Simulation summary

crystal, space group, functional, result, experimental value
InP, -, "HSE06, on the structure from B3LYP", electronic permittivity in HSE06 9.53, electronic permittivity 9.6 (300 K)
TlGaTe2, I4/mcm, r2SCAN meta-GGA, "electronic permittivity 11.10; lowest optical vibration at Γ 17 cm⁻¹; highest vibration at Γ, with the longitudinal shift 225 cm⁻¹; largest principal static permittivity 66.9", -
Tb2PdSb4, P-4m2, "phonons alone in r²SCAN, at 300 K", mean free path of electrons at 300 K in r2SCAN 5.8 nm, -
Heusler ScPd2Sn, Fm-3m, "the Boltzmann equation for a metal (r²SCAN, scaled by Ziman's formula, with PBEsol's spin-orbit correction)", "phonon-limited resistivity at 77 K by Ziman's formula in r2SCAN, with any correction for spin-orbit coupling 11.29 μΩ cm", -
CdAsP, Pna21, r2SCAN meta-GGA, density 4.79 g/cm³; energy above competing phases 26 meV/atom; cohesive energy 2.59 eV/atom, -
Li2B2S5, C2/c, r²SCAN+rVV10, bulk modulus 61 GPa, -
NiAs-type ScTe, P63/mmc, DFT (PBEsol), net magnetic moment 0.00 μB per atom, -
Pb2ZrTiO6, P4mm, G0W0 from r²SCAN (with r²SCAN's spin-orbit coupling added), theoretical least direct gap by G0W0 with spin-orbit coupling 3.86 eV; theoretical excess of the least direct gap over the band gap by G0W0 with spin-orbit coupling 0.26 eV, -
Nb6Mo3Ru, P21/m, r²SCAN+rVV10, bulk modulus 224 GPa, -
MgCd2S3, Cmc21, "Boltzmann transport with scattering in proportion to the density of states (r²SCAN's bands fitted to HSE06's, with spin-orbit coupling)", "Seebeck coefficient with 10²¹ holes per cm³ at 600 K, with scattering in proportion to the density of states 91 μV/K", -
Ba3Pt7B2, R-3m, r2SCAN meta-GGA, phonon-limited resistivity at 300 K along the best direction in r2SCAN 16.07 μΩ cm, -
HfTa3C4, R-3m, r2SCAN meta-GGA, formation energy -0.81 eV per atom, -